Calculated properties

At the r2SCAN+rVV10 level, the band of the antisymmetric Ti-N stretch of N bonded to Hf and five Ti (one mode per cell) at the reacting site after the step HfCl4 → HfCl3* + Cl* on TiN(100), clean surface (in-plane cell area of 1.2 nm²) (remark: not checked against measurements; the product may have lower forms) shows an infrared intensity (per cell, field normal to the surface) of 0.0 km/mol.
According to RPBE//rev-vdW-DF2, CH3O adsorbed on Mo(321) precovered with 1.2 PhEt per nm² (1.67 nm² cell, PhEt: ethylbenzene) (remark: the same calculation in rev-vdW-DF2 missed its lab check on clean surfaces; the clean surface's cell may differ in width) has a change in adsorption energy from the clean surface (positive if weaker) of 0.10 eV.
At the r2SCAN+rVV10//rev-vdW-DF2 level, CH3C(CH)OH* dissociation to CH3C(C)OH* + H* at the (100) surface of iridium (remark: the same calculation in rev-vdW-DF2 missed its lab check) shows an activation barrier from the adsorbed reactant of 0.60 eV.
According to RPBE//r2SCAN+rVV10, the (001) surface of monoclinic WO3, bare at first, after ligand exchange of 1.8 O per nm² at a ratio of 2 Cl per O (surface area of 1.08 nm² per cell) has a shift of the vacuum level from the unmodified surface (against the potential deep in the slab) of 0.39 eV.